DFT (HSE06) gives Ba2CuF6 (Cmce) a HSE06 band gap before the G0W0 quasiparticle correction of 4.66 eV.

DFT (HSE06) gives CuMnVO4 (Cmcm) a HSE06 band gap before the G0W0 quasiparticle correction of 2.59 eV.

DFT (HSE06) predicts that Zn2Fe3CrO8 (R-3m) has a HSE06 band gap before the G0W0 quasiparticle correction of 2.85 eV.

DFT (HSE06) gives Fe3O4 (Cmcm) (start: HSE06) a HSE06 band gap before the G0W0 quasiparticle correction of 1.61 eV.

DFT (HSE06) gives Fe9O10 (P-1) a HSE06 band gap before the G0W0 quasiparticle correction of 1.72 eV.

DFT (HSE06) gives pyrophanite (MnTiO3) (R-3) a HSE06 band gap before the G0W0 quasiparticle correction of 3.58 eV.

DFT (HSE06) predicts that rock-salt MnO (Fm-3m) has a HSE06 band gap before the G0W0 quasiparticle correction of 2.89 eV.

DFT (HSE06) predicts that BaNi4O8 (R-3m) has a HSE06 band gap before the G0W0 quasiparticle correction of 1.61 eV.

DFT (HSE06) gives Ca2V3O8 (C2/m) a HSE06 band gap before the G0W0 quasiparticle correction of 2.47 eV.

DFT (HSE06) predicts that Ba2MnO4 (I4/mmm) has a HSE06 band gap before the G0W0 quasiparticle correction of 1.72 eV.

DFT (HSE06) gives PtVO4 (Cmmm) (start: HSE06) a HSE06 band gap before the G0W0 quasiparticle correction of 1.30 eV.

DFT (HSE06) predicts that V4O7F5 (P1) has a HSE06 band gap before the G0W0 quasiparticle correction of 2.44 eV.

DFT (HSE06) predicts that tetragonal spinel Mn3O4 has a HSE06 band gap before the G0W0 quasiparticle correction of 2.76 eV.

DFT (HSE06) predicts that Mg2VO3 (P-3m1) (start: HSE06) has a HSE06 band gap before the G0W0 quasiparticle correction of 3.14 eV.

DFT (HSE06) gives delafossite CuFeO2 a HSE06 band gap before the G0W0 quasiparticle correction of 1.76 eV.

DFT (HSE06) predicts that ZnVAs2S6 (C2) has a HSE06 band gap before the G0W0 quasiparticle correction of 1.85 eV.

DFT (HSE06) gives Bi2NiO6 (P42/mnm) a HSE06 band gap before the G0W0 quasiparticle correction of 0.63 eV.

DFT (HSE06) gives Mg3VO4 (P2/c) a HSE06 band gap before the G0W0 quasiparticle correction of 3.37 eV.

DFT (HSE06) gives O'3-NaNiO2 (C2/m) a HSE06 band gap before the G0W0 quasiparticle correction of 2.26 eV.

DFT (HSE06) gives MnO2 (I4/m) a HSE06 band gap before the G0W0 quasiparticle correction of 3.04 eV.

DFT (HSE06) gives RbV4O8 (C2/m) (start: HSE06) a HSE06 band gap before the G0W0 quasiparticle correction of 1.42 eV.

DFT (HSE06) predicts that cubic LaCuO3 has a HSE06 band gap before the G0W0 quasiparticle correction of 1.55 eV.